| formula | symmetry | system | theory | remark | result |
|---|---|---|---|---|---|
| TaAl3 | I4/mmm, #139 | D022 structure, under a constant hydrostatic tension of 2 GPa, in tension along [100], other stresses relaxed, stress and strain counted from the hydrostatic state | r²SCAN | past the first instability in r2SCAN | transverse strain ε_⊥ orthogonal to [010] and the load under an applied tensile strain of 13.8% 0.0 %; transverse strain ε_⊥ orthogonal to [010] and the load under an applied tensile strain of 15% 0.4 %; transverse strain ε_⊥ orthogonal to [010] and the load under an applied tensile strain of 15.6% 0.7 %; transverse strain ε_⊥ orthogonal to [010] and the load under an applied tensile strain of 16.2% 1.4 %; transverse strain ε_⊥ orthogonal to [010] and the load under an applied tensile strain of 17.5% 6.9 % |
| Rh(CH2CHCH2)(CO)2 + PH3 → RhH(CH2CHCH2)(PH2)(CO)2 (gas phase, oxidative addition) | - | - | ωB97X-D3(BJ) | a species has a lower, rearranged form | net atomic charge of Rh in the product from Hirshfeld population analysis 0.27 e |
| uncovered (110) surface of SnO2 with the rutile structure | - | ordered monolayer of the phosphonic acid C11H23O3P (R-PO(OH)2 → RPO3H* + H*, R = undec-10-enyl, H* on a surface anion), 3.11 molecules per nm², 2 per cell | rev-vdW-DF2 | not checked against measurements; sensitive to the slab's thickness; a proton has passed between the heads, so the equation gives their average form | grafting energy per molecule from the vapour onto the ungrafted surface (favourable when negative) -4.06 eV; areal reaction energy ΔE/A (uncoated surface and gas as reference, ΔE < 0 favorable) -12.6 eV/nm² |
| SrZrO3 (perovskite, 8 f.u.) with 1 Mg-for-Zr and 2 Nb-for-Zr substitutions | - | lowest arrangement found, stress-free, space group P-1 | DD-PBE0 on r2SCAN+rVV10 geometries | not checked against measurements | calculated energy band gap 4.9 eV |
| wurtzite GaN | - | Pd_Ga center, neutral, 3 unpaired electrons, 1e20 defects/cm³ | HSE06 (partly with r2SCAN force constants) + T-matrix and Boltzmann transport | the same calculation in r2SCAN missed its lab check; leaves out scattering by the defect's spin or reorientation | mean phonon relaxation rate due to defect scattering at 1 THz 0.046 ns⁻¹; mean phonon relaxation rate due to defect scattering at 1.5 THz 0.31 ns⁻¹; mean phonon relaxation rate due to defect scattering at 2 THz 1.5 ns⁻¹; mean phonon relaxation rate due to defect scattering at 3 THz 67 ns⁻¹; mean phonon relaxation rate due to defect scattering at 4 THz 70 ns⁻¹; mean phonon relaxation rate due to defect scattering at 6 THz 45 ns⁻¹ |
| bare (100)-oriented TiN surface | - | ordered monolayer of the alcohol C4H10O (R-OH → RO* + ½ H2, R = butyl), 3.74 molecules per nm², 1 per cell | rev-vdW-DF2 | not checked against measurements | grafting energy per molecule from the vapour onto the ungrafted surface (favourable when negative) -1.57 eV; areal reaction energy ΔE/A (uncoated surface and gas as reference, ΔE < 0 favorable) -5.9 eV/nm²; work function of the bare surface 3.20 eV |
| FeF3(01-12) at its fivefold site | - | reaction FeCl* + F* + HCl(g) → FeCl2* + HF(g) at a top Fe atom (originally bonded to 5 F), 1.33 nm² cell | rev-vdW-DF2//r2SCAN+rVV10 | not checked against measurements; a state may be metastable | ΔE_uptake of the ligand 0.19 eV |
| diamond cubic Si | - | Pt_Si–Te_Si complex, net spin 1 μB at charge +1 and 0 μB at charge 0 | DD-r2SCAN | the spin is unsure; such values missed their lab check | free-to-bound emission linewidth at 0 K (electron capture in charge state +1) 0.10 eV; luminescence band width at 0 K for capture of a hole by the defect with charge 0 0.11 eV |
| Mo interstitial in hydrogenated amorphous silicon carbonitride (a-SiCN:H, 21 at.% H) | - | charge 0, mean over cells' lowest sites | HSE06 on r2SCAN geometries | not checked against measurements; the glass is a bond-switching model; the guest binds to a flaw of the glass in some cells; the glass settled further in some cells | solution energy relative to a free Mo atom -4.91 eV |
| cubic InP | F-43m, #216 | As_In center, net spin 0 μB at charge +2 and 1 μB at charge +1 | HISS | such values missed their lab check | photon energy of vertical emission on electron capture at charge +2, if radiative 0.58 eV; optical ionization energy (vertical) for electron detrapping from charge +1 1.18 eV; vertical photoluminescence energy for hole capture at charge +1 0.55 eV; vertical optical ionization energy, hole to the valence band, initial charge state +2 1.15 eV |
| monoclinic HfO2(001), bare and reconstructed | - | recoil ejection of Hf from the surface, kick along the outward normal to the Hf atom, which has 5 Hf-O bonds to the surface and lies 0.92 Å below the highest atom, 1.06 nm² cell at 0 K, one trajectory after a recoil of 15.09 eV, the departing fragment being the kicked atoms with any ligands that hung on them, less any that have broken away | r2SCAN molecular dynamics | may be off, as the trajectory didn't conserve energy well | magnetic moment within the departing fragment's atomic spheres at 14.41 fs 0.00 Bohr magnetons; magnetic moment within the departing fragment's atomic spheres at 26.91 fs 0.00 Bohr magnetons; magnetic moment within the departing fragment's atomic spheres at 43.64 fs 0.00 Bohr magnetons; magnetic moment within the departing fragment's atomic spheres at 61.62 fs 0.00 Bohr magnetons; magnetic moment within the departing fragment's atomic spheres at 79.62 fs 0.00 Bohr magnetons; magnetic moment within the departing fragment's atomic spheres at 104.89 fs 0.00 Bohr magnetons |
| RuSi | Pm-3m, #221 | I_i center, most stable site, I takes a site of Si and pushes that atom out, I next to 8 Ru and 7 Si, host Si displaced off the lattice sites, I taken from I2 gas | PBEsol on rescaled r2SCAN geometries | not checked against measurements; the small cell strains the interstitial, raising its energy | solution energy without ZPE correction 11.51 eV; impurity solution energy after r2SCAN zero-point correction 11.53 eV |